wurtzite gallium nitride, [0001]–[11-20] shear strain: +1.8% by RPBE => elastic strain energy 0.976 meV atom⁻¹, σ_shear 1.426 GPa
ordered In0.8Al0.2P (R3m), +2% strain along the [0001] axis, no transverse cell relaxation by GFN1-xTB (tight binding) => elastic strain energy 3.649 meV atom⁻¹, uniaxial normal stress (compression negative) 2.277 GPa
ScBiO2Te (I4mm), -3% biaxial strain in the (110) plane by DFT-PBEsol => elastic strain energy 19.45 meV atom⁻¹, mean biaxial stress (tension positive) -5.937 GPa
P (phosphorus), nanosheet, +1.6% uniaxial strain along the shortest lattice vector by RPBE => elastic strain energy 2.725 meV atom⁻¹, σ_2D (uniaxial, tensile positive) 1.370 N/m
HfZr2SnS8 (C2/m), -3% equibiaxial strain in (001) by DFT-PBE => elastic strain energy 15.52 meV atom⁻¹, mean biaxial stress (tension positive) -3.410 GPa
PtNi2 (I4/mmm), under uniaxial strain of -0.8% in the [110] direction by MEAM (force field) (remark: doubtful: it relaxed to a cell whose proportions differ from the given one's by over 8%) => elastic strain energy 0.195 meV atom⁻¹, uniaxial normal stress (compression negative) -0.626 GPa
ordered Sn0.25Si0.75O2 (Immm), -1.5% equibiaxial strain in (010) by DFT-PBE => elastic strain energy 8.162 meV atom⁻¹, mean biaxial stress (tension positive) -9.751 GPa
HfWTi2O8 (Cm), under uniaxial strain of +4.5% in the [010] direction by MACE-MPA-0 (machine-learned potential) => elastic strain energy 13.90 meV atom⁻¹, uniaxial normal stress (compression negative) 7.215 GPa
wurtzite zinc sulfide, under uniaxial strain of -2.4% in the [11-20] direction by Stillinger-Weber (force field) => elastic strain energy 2.889 meV atom⁻¹, uniaxial normal stress (compression negative) -2.270 GPa
rock-salt hafnium nitride (Fm-3m), +1.5% equibiaxial strain in (001) by DFT-r2SCAN (remark: doubtful) => elastic strain energy 10.40 meV atom⁻¹
TlInN2 (Cm), [001]–[010] shear strain: +1.5% by AM05 => elastic strain energy 0.524 meV atom⁻¹, σ_shear 0.680 GPa
ordered In0.6Ga0.4As0.4Sb0.6 (Cm), under uniaxial strain of +0.75% in the [100] direction by SevenNet-l3i5 (machine-learned potential) => elastic strain energy 0.282 meV atom⁻¹, uniaxial normal stress (compression negative) 0.389 GPa
wurtzite BAs (P63mc), +1% biaxial strain in the (0001) plane by WC => elastic strain energy 2.878 meV atom⁻¹, mean biaxial stress (tension positive) 3.720 GPa
ordered CdS0.6Se0.4 (R3m), -1% equibiaxial strain in (0001) by Stillinger-Weber (force field) => elastic strain energy 2.103 meV atom⁻¹, mean biaxial stress (tension positive) -1.317 GPa
MgZnO2 (R-3m), +1% uniaxial strain along [0001] by PBEsol+D3 => elastic strain energy 0.841 meV atom⁻¹, uniaxial normal stress (compression negative) 2.841 GPa
monoclinic cadmium orthotellurate, -3% equibiaxial strain in (010) by PET-MAD-S 1.6 (machine-learned potential) => elastic strain energy 15.42 meV atom⁻¹, mean biaxial stress (tension positive) -6.751 GPa
CdHg3Br8 (P-42m), +1% biaxial strain in the (001) plane by PBE+D3(BJ) => elastic strain energy 0.305 meV atom⁻¹, mean biaxial stress (tension positive) 0.163 GPa
2H-tin disulfide, +1.6% equibiaxial strain in (0001) by MACE-MPA-0+D3(BJ) (machine-learned potential) => elastic strain energy 6.116 meV atom⁻¹, mean biaxial stress (tension positive) 2.661 GPa
cubic perovskite KMnF3 (Pm-3m), +1% biaxial strain in the (001) plane by PET-OMat-S (machine-learned potential) => elastic strain energy 1.155 meV atom⁻¹, mean biaxial stress (tension positive) 1.167 GPa
AgBiPCl, nanosheet, biaxial strain ε_∥ = -1% by rSCAN => elastic strain energy 1.440 meV atom⁻¹, average in-plane stress (tensile positive) -0.579 N/m
CuInO2 (copper indium oxide) (P3m1), -1.5% equibiaxial strain in (0001) by MACE-MPA-0 (machine-learned potential) => elastic strain energy 4.044 meV atom⁻¹, mean biaxial stress (tension positive) -3.019 GPa
PbSn4Se5 (I4/mmm), -2.4% uniaxial strain along [100] by DFT-PBE => elastic strain energy 2.688 meV atom⁻¹, uniaxial normal stress (compression negative) -1.177 GPa
Sc5Al2N7 (R-3m), +1% equibiaxial strain in (0001) by DFT-PBE => elastic strain energy 3.120 meV atom⁻¹, mean biaxial stress (tension positive) 4.840 GPa
WSSe, sheet, +1% biaxial strain in its plane by PBE+SOC => elastic strain energy 2.849 meV atom⁻¹, average in-plane stress (tensile positive) 1.522 N/m
PbZnO2 (P4mm), +2.4% strain along the [110] axis, no transverse cell relaxation by DFT (LDA) (remark: doubtful: it includes the strain energy of another functional's geometry) => elastic strain energy 19.53 meV atom⁻¹
AuAg3 (Pmmn), under uniaxial strain of -1.2% in the [010] direction by PET-OMat-S (machine-learned potential) => elastic strain energy 0.775 meV atom⁻¹, uniaxial normal stress (compression negative) -1.162 GPa
ordered PtGe0.25Si0.75 (Cmc21), +0.5% equibiaxial strain in (001) by PET-OMAD-S (machine-learned potential) => elastic strain energy 0.525 meV atom⁻¹, mean biaxial stress (tension positive) 1.043 GPa
TiMo6Al (Pm-3), +3% strain along the [111] axis, no transverse cell relaxation by PET-OMat-S (machine-learned potential) => elastic strain energy 13.30 meV atom⁻¹, uniaxial normal stress (compression negative) 8.963 GPa
ordered Cd0.5Hg0.5InAlO4 (Pm), -0.8% equibiaxial strain in (001) by DFT-PBE => elastic strain energy 1.181 meV atom⁻¹, mean biaxial stress (tension positive) -1.728 GPa
hcp ruthenium (P63/mmc), -1.2% equibiaxial strain in (11-20) by MACE-MPA-0 (machine-learned potential) => elastic strain energy 9.591 meV atom⁻¹, mean biaxial stress (tension positive) -9.424 GPa
ordered Sn0.5Ge0.5O2 (Cmmm), under uniaxial strain of +2.4% in the [010] direction by DFT-r2SCAN => elastic strain energy 7.504 meV atom⁻¹, uniaxial normal stress (compression negative) 9.557 GPa
Hf2ZrAl (Pmm2), -1.6% equibiaxial strain in (010) by PET-MAD-S 1.6 (machine-learned potential) => elastic strain energy 6.674 meV atom⁻¹, mean biaxial stress (tension positive) -3.264 GPa